DFT results

monoclinic BaUO2(PO4)F (space group P21/c, monoclinic) by r²SCAN -> B/G ratio 1.97, P-wave velocity VP 4.16 km/s, transverse sound velocity 2.29 km/s, Debye sound velocity vD 2.55 km/s, characteristic Debye temperature Θ 307 K, lower limit of lattice thermal conductivity 0.79 W/(m·K)
triclinic Cr7TiO12 (space group P1, triclinic) by r2SCAN+U -> C24 9.8 GPa, C25 1.4 GPa, C26 7.3 GPa, C34 -8.1 GPa, C35 -8.2 GPa, C36 -5.2 GPa
monoclinic La2Pt2Cu (space group C2/m, monoclinic) by r²SCAN -> imaginary dielectric function ε2 (interband only) at 3 eV 14, imaginary dielectric function ε2 (interband only) at 5 eV 7.8
tetragonal K2Ga3 (space group I4/mmm, tetragonal) by r²SCAN -> ⟨V_Bader⟩(K) 23.4 Å³, ⟨V_Bader⟩(Ga) 29.9 Å³
tetragonal V2Ir9Pt (space group P4/mmm, tetragonal) by r²SCAN -> optical absorption per unit volume of a small spherical particle in water between 400 and 700 nm 6.8 μm²/μm³, optical absorption per unit volume of a small spherical particle in water between 700 and 1350 nm 2.2 μm²/μm³
Cs2Li3GaSe4 (space group Ibam) by r2SCAN+rVV10 -> splitting of the top two valence bands 0.01 eV
triclinic BaAu2GeSe3S (space group P1, triclinic) by r2SCAN+rVV10 -> B/G ratio 3.20, P-wave velocity VP 2.69 km/s, transverse sound velocity 1.26 km/s, Debye sound velocity vD 1.42 km/s, characteristic Debye temperature Θ 141 K, lower limit of lattice thermal conductivity 0.32 W/(m·K)
cubic TbNi4Au (space group F-43m, cubic) by r²SCAN (remark: 4f levels left out) -> density of states at the Fermi level with spin-orbit coupling 0.86 per eV per atom